Calculated properties

Task: estimate the HSE06 hybrid DFT result for Rh3CuGa2 (P-3m1) (remark: without LO-TO splitting).
Answer: highest-frequency Γ mode without LO–TO splitting 249 cm-1

Task: estimate the MACE-MPA-0 (machine-learned potential) result for YMnPb (P6$_3$/mmc, #194) (using the ScMnPb cell parameters) (remark: without LO-TO splitting).
Answer: highest-frequency Γ mode without LO–TO splitting 193 cm-1